| compound | case | functional | remark | result |
|---|---|---|---|---|
| amorphous Ga-Zn-O with Ga:Zn = 1:2 | O atom (bonded to 1 Ga and 2 Zn; 2.67 Å from the defect) at interstitial H (charge -1; as H on metal; nearest metals Zn at 1.6 Å, Zn at 1.7 Å, Ga at 2.5 Å, Zn at 2.9 Å and Zn at 2.9 Å) | LAK on r2SCAN geometries | such values missed their lab check; a learned potential made the glass; usually not the lowest form at this charge; includes a lasting rearrangement of the glass | ¹⁷O NMR quadrupolar coupling parameter C_Q 4.89 MHz |
| amorphous In-Ga-O with In:Ga = 1:2 | O atom (bonded to 1 In and 3 Ga; to 1 In and 2 Ga without the defect; 2.34 Å from the defect) at an O vacancy (charge +2; the missing O was bonded to 3 Ga; nearest metals Ga at 2.0 Å, Ga at 2.1 Å, Ga at 2.2 Å, In at 3.2 Å and Ga at 3.7 Å) | DFT-r2SCAN | such values missed their lab check; a learned potential made the glass; includes a lasting rearrangement of the glass | ¹⁷O NMR quadrupolar coupling parameter C_Q 4.09 MHz; EFG asymmetry parameter η 0.60 |